DFT-r2SCAN gives CsPdTl [#129] a magnetic moment per atom of 0.00 μB/atom.